Calculated properties

- Ca2CuGe3 (Fmmm): r2SCAN shear modulus 46.9 GPa, Young's modulus 113 GPa, Poisson ratio 0.20, density 4.67 g/cm³, hydrostatic bulk modulus 59.9 GPa, universal anisotropy index 0.77
- ScMgTi (P4/nmm): r2SCAN shear modulus 26.9 GPa, Young's modulus 69.7 GPa, Poisson ratio 0.30, density 3.02 g/cm³, hydrostatic bulk modulus 56.9 GPa, universal anisotropy index 4.8
- triclinic Tb6RhBr10 (P-1): r2SCAN+rVV10 shear modulus 13.3 GPa, Young's modulus 33.4 GPa, Poisson ratio 0.25, density 5.88 g/cm³, hydrostatic bulk modulus 21.6 GPa, universal anisotropy index 1.2
- Cu15Si4-type Li15Ge4: r2SCAN shear modulus 20.4 GPa, Young's modulus 49.6 GPa, Poisson ratio 0.22, density 2.15 g/cm³, hydrostatic bulk modulus 29.3 GPa, universal anisotropy index 0.77
- NiRh7 (Fm-3m): r2SCAN shear modulus 148 GPa, Young's modulus 376 GPa, Poisson ratio 0.27, density 12 g/cm³, hydrostatic bulk modulus 267 GPa, universal anisotropy index 0.37
- orthorhombic SrAg4Si2 (Cmmm): r2SCAN shear modulus 35.7 GPa, Young's modulus 93.5 GPa, Poisson ratio 0.31, density 7.04 g/cm³, hydrostatic bulk modulus 81.4 GPa, universal anisotropy index 0.82
- orthorhombic Ca2LaAu3 (Cmmm): r2SCAN shear modulus 24.2 GPa, Young's modulus 64.3 GPa, Poisson ratio 0.33, density 9.10 g/cm³, hydrostatic bulk modulus 61.3 GPa, universal anisotropy index 0.05
- trigonal Ta2MoO6 (P-31m): r2SCAN+U shear modulus 93.3 GPa, Young's modulus 241 GPa, Poisson ratio 0.29, density 8.58 g/cm³, hydrostatic bulk modulus 182 GPa, universal anisotropy index 0.55